DFT results

r2SCAN+rVV10 predicts that the band of the Hf-O stretch of O bonded to C and Hf (2 modes per cell) at the reacting site after the step O-H* + Hf(OMe)4 → O-Hf(OMe)3* + MeOH on low-cristobalite SiO₂(101) (single-silanol coverage: 4.9 nm⁻²) (A_cell = 1.6 nm²) (remark: such values missed their lab check in r2SCAN+rVV10; the product may have lower forms; less sure, as it couples to atoms that were held) has a lowest harmonic normal-mode frequency within the band of 485 cm-1, a max. harmonic freq. in the band of 507 cm-1, a harmonic vibrational frequency for an electric field normal to the surface of 502 cm-1 and a harmonic frequency for in-plane polarization of 486 cm-1.

r2SCAN+rVV10 predicts that the band of the rock of CH3 bonded to Si (mixed with the wag of SiH2 bonded to C and Ge; 2 modes per cell) at the reacting site after the step SiH3CH3(g) → SiH2CH3* + H* (at neighbouring atoms of two dimers in one row (bare Ge and bare Ge)) on bare silicon (001) surface with a 2×1 reconstruction (A_cell = 2.4 nm²) (remark: the product may have lower forms) has a lowest harmonic normal-mode frequency within the band of 852 cm-1 and a max. harmonic freq. in the band of 886 cm-1.